Calculated properties

Calculations on tetragonal MnRuRh$_{4}$ (P4/mmm) with r2SCAN yield a nearest neighbours (Mn–Rh) of 2.63 Å and a nearest neighbours (Ru–Rh) of 2.66 Å.

Calculations on hexagonal TaV (P6$_{3}$/mmc) with r2SCAN yield a nearest neighbours (V–V) of 2.46 Å and a nearest neighbours (Ta–V) of 2.58 Å.

Calculations on orthorhombic Sr$_{2}$Mg$_{3}$Bi$_{4}$ (Cmce) with r2SCAN+rVV10 yield a nearest neighbours (Mg–Bi) of 2.90 Å and a nearest neighbours (Sr–Bi) of 3.46 Å.

With r2SCAN, we obtain for orthorhombic Ti$_{4}$AsN$_{2}$ (Cmcm) a nearest neighbours (Ti–N) of 2.05 Å and a nearest neighbours (Ti–As) of 2.52 Å.

With r2SCAN, we obtain for tetragonal TiCuAu (I4mm) a nearest neighbours (Ti–Cu) of 2.69 Å and a nearest neighbours (Cu–Au) of 2.70 Å.

Calculations on tetragonal Mg$_{3}$In$_{4}$Al (I4/mmm) with r2SCAN yield a nearest neighbours (In–Al) of 3.11 Å and a nearest neighbours (Mg–In) of 3.11 Å.

Calculations on tetragonal Sr$_{4}$PdPt (P4/mmm) with r2SCAN yield a nearest neighbours (Sr–Pt) of 3.19 Å and a nearest neighbours (Sr–Pd) of 3.22 Å.

With r2SCAN, we obtain for monoclinic Sc$_{5}$Ga$_{5}$Al$_{2}$ (C2/m) a nearest neighbours (Ga–Al) of 2.53 Å, a nearest neighbours (Ga–Ga) of 2.71 Å, a nearest neighbours (Sc–Ga) of 2.82 Å and a nearest neighbours (Sc–Al) of 2.89 Å.

Calculations on orthorhombic TiCoPtCu (Pmmm) with r2SCAN yield a nearest neighbours (Pt–Cu) of 2.58 Å and a nearest neighbours (Ti–Co) of 2.58 Å.

Calculations on orthorhombic Ti$_{5}$In$_{3}$ (Fmmm) with r2SCAN yield a nearest neighbours (Ti–Ti) of 2.86 Å and a nearest neighbours (Ti–In) of 2.89 Å.

Calculations on tetragonal Y$_{2}$Au$_{4}$Zn$_{3}$Al (P$\bar{4}$m2) with r2SCAN yield a nearest neighbours (Au–Zn) of 2.48 Å, a nearest neighbours (Au–Al) of 2.58 Å and a nearest neighbours (Y–Au) of 3.20 Å.

Calculations on LaIr2GeP (P4/nmm) with r2SCAN yield a nearest neighbours (Ir–P) of 2.32 Å, a nearest neighbours (Ir–Ge) of 2.52 Å and a nearest neighbours (La–Ir) of 3.16 Å.